Formula  Symmetry  System  Functional  Remark  Magnetic moment per atom [μ_B/atom]  experiment
yttrium chromium manganese oxide Y₂CrMnO₆  P6̄m2, no. 187  biaxial ε∥ = +1.2%, (101̄0) plane  DFT-PBE  -  0.70  -
PtCrO2  R-3m  on the lattice of PtCoO2  DFT-PBEsol  -  0.73  -
β-cobalt  -  -  DFT-r2SCAN  -  1.83  saturation moment per atom 1.7 μB (fcc, bulk phase value)
FeLaO₂S  P4/mmm, no. 123  -  DFT-PBE  -  0.65  -
intermetallic TiTaCo₆  P4/mmm, no. 123  biaxial ε∥ = +1.5%, (100) plane  WC  -  0.53  -
ZrCrN2  P-3m1  on the lattice of ZrMoN2  WC  -  0.57  -
HfCrSb2  P-3m1  -  DFT-PBEsol  not the ground state  0.68  -
manganese chromium oxide Mn₂Cr₃O₈  P6₃mc, no. 186  -  PBE+U  -  1.23  -
Co₆Ge₅SiTi  P6mm, no. 183  at 15 GPa  DFT-PBEsol  -  0.03  -
nickel manganese oxide Ni₆MnO₈  R3̄m, no. 166  biaxial ε∥ = +0.5%, (0001) plane  DFT-PBE  doubtful  0.20  -
iron nickel fluoride FeNiF₄  Cmmm, no. 65  -  DFT-PBEsol  -  0.38  -
intermetallic Hf₂MoWFe₈  P3m1, no. 156  -  DFT-r2SCAN  -  1.40  -
MnSe (manganese selenide)  R3̄m, no. 166  keeping the MnS lattice  DFT-PBEsol  -  0.00  -
CdVO2S  P4/mmm  -  DFT (LDA)  -  0.11  -
rutile NiF2  P42/mnm  +0.8% uniaxial strain along [110]  PBEsol+U  -  0.00  -
strontium ruthenium niobium oxide Sr₂RuNbO₆  P4/mcc, no. 124  -  DFT-PBEsol  -  0.06  -